Calculations on an atomically thin sheet of In2SeS (P2_1/m, no. 11) (2-layer slab) with HSE06@PBE yield an electron affinity (EA) of 3.65 eV.
With DFT (PBE), we obtain for the (11-20) surface of InGaAlAs3 (P3m1, no. 156) (8.3 Å slab) an electron affinity (EA) of 3.92 eV.
Calculations on the (11-20) surface of hexagonal perovskite caesium magnesium chloride (7.4 Å slab) with HSE06@PBE yield an electron affinity (EA) of 1.78 eV.
Calculations on the (100) surface of NaZnAs (P4/nmm) (10.3 Å film) with PBE+D3(BJ) yield an electron affinity (EA) of 3.46 eV.
Calculations on the (010) surface of ZnCd2Hg3S3Te3 (Cm, no. 8) (19.5 Å slab) with r2SCAN meta-GGA yield an electron affinity (EA) of 4.99 eV.
With LAK, we obtain for a sheet of Bi2InSbS2Te4 (remark: doubtful) an electron affinity (EA) of 4.10 eV.
Calculations on the (010) surface of GaAlSe3 (Cm) (5.7 Å film) with HSE06@PBE yield an electron affinity (EA) of 4.13 eV.
Experiment gives SiO2 (amorphous) an electron affinity of 0.9 eV (298 K). Calculations on the (0001) surface of alpha-quartz silicon(IV) oxide (P3_221, no. 154) (5.5 Å slab) with HSE06@PBE yield an electron affinity (EA) of 4.21 eV.
With HSE06 hybrid DFT, we obtain for the (11-20) surface of Al2PAs (R3m) (9.9 Å film) an electron affinity (EA) of 4.47 eV.
With r²SCAN+D3(BJ), we obtain for the (100) surface of In2GaP3 (I-4m2, no. 119) (4.0 Å slab) an electron affinity (EA) of 3.73 eV.
With r2SCAN meta-GGA, we obtain for the (11-20) surface of CaMg2Bi2 (P-3m1, no. 164) (9.6 Å slab) an electron affinity (EA) of 3.29 eV.
Calculations on the (11-20) surface of ScGaAlN3 (P3m1) (9.7 Å film) with HSE03 yield an electron affinity (EA) of 2.26 eV.
With PBE+D3(BJ), we obtain for the (11-20) surface of Cd2AsBr (P3m1, no. 156) (4.4 Å slab) an electron affinity (EA) of 3.39 eV.
With PW91, we obtain for the (10-10) surface of GaSc2N3 (P-3m1, no. 164) (5.5 Å slab) an electron affinity (EA) of 3.44 eV.
Calculations on the (001) surface of monoclinic zinc tungsten oxide (7.4 Å slab) with DFT (PBEsol) yield an electron affinity (EA) of 5.56 eV.
In experiments on HfO2 (phase not stated), the electron affinity is 2.5 eV. With PW91, we obtain for the (010) surface of monoclinic hafnium(IV) oxide (P2_1/c, no. 14) (5.2 Å slab) (remark: doubtful: the cell's symmetry or starting geometry may have kept it from a lower structure) an electron affinity (EA) of 2.06 eV.